Calculations on In1 Ru1 Zr6 (space group R-3) with DFT (PBEsol) yield an E_f of -0.23 eV atom⁻¹.

With rVV10, we obtain for S3 Se2 Te1 Zr3 (space group P3m1) an E_f of -1.42 eV atom⁻¹.

Calculations on Cs2PaF7 (space group C2/c) with DFT (r2SCAN) yield an E_f of -3.77 eV atom⁻¹.

With hybrid DFT (HSE06), we obtain for YFeF6 (space group Fm-3m) an E_f of -3.51 eV atom⁻¹.

Calculations on Mn1 Ni2 W1 (space group I4/mmm) with hybrid DFT (HSE06) (remark: doubtful: it includes the strain energy of another functional's geometry) yield an E_f of 0.24 eV atom⁻¹.

With hybrid DFT (HSE06), we obtain for Au1 Pd3 Sr4 Zn4 (space group Pm) an E_f of -0.60 eV atom⁻¹.

With DFT (PBEsol), we obtain for Pd8 Se1 Te1 (space group C2) an E_f of -0.16 eV atom⁻¹.

Calculations on Hf4 S4 Se6 Zr1 (space group Cm) with r2SCAN+D3(BJ) yield an E_f of -1.69 eV atom⁻¹.

Calculations on Pt1 Se6 Sn3 Te6 Zr2 (space group Cm) with rVV10 yield an E_f of -0.47 eV atom⁻¹.

Calculations on N3 O2 Zr8 (space group C2/m) with MS-B86bl (remark: doubtful: it includes the strain energy of another functional's geometry) yield an E_f of -1.59 eV atom⁻¹.

Calculations on Ti2NbIn (space group Fm-3m) with MS-PBEl (remark: doubtful: it includes the strain energy of another functional's geometry) yield an E_f of -0.15 eV atom⁻¹.

With r2SCAN+D3(BJ)-ATM, we obtain for Ge2 Ta1 Ti2 (space group P4/mbm) an E_f of -0.68 eV atom⁻¹.